When an O atom (bonded to 1 In, 1 Ga and 1 Zn; 3.32 Å from the defect) at interstitial H (charge -1; as a hydroxyl; nearest metals Zn at 2.4 Å, Ga at 2.5 Å, Ga at 2.5 Å, In at 2.7 Å and Zn at 3.2 Å) in amorphous form of InGaZnO4 is calculated with LAK on r²SCAN geometries (remark: such values missed their lab check; a learned potential made the glass; metals trap two of the electrons, and in HSE06 such forms are almost never as stable as charge +1; includes a lasting rearrangement of the glass), the quadrupole coupling C_Q of ¹⁷O is 4.34 MHz.